crystal & system & method & remark & result \\
\hline
gas-phase reaction Ga(dmap)3 + H2O → Ga(OH)(dmap)2 + Hdmap & dmap: 1-dimethylamino-2-propoxo & ωB97M(2)//PBE0-D3(BJ) & not checked against measurements & ΔH_298K for the reaction -1.3 kJ mol⁻¹ \\
metathesis reaction TaI$_5$ + AlH$_3$ → TaHI$_4$ + AlH$_2$I in the gas phase & - & CCSD(T)//ωB97X-D3(BJ) & not checked against measurements & 298 K reaction enthalpy -50.1 kJ mol⁻¹ \\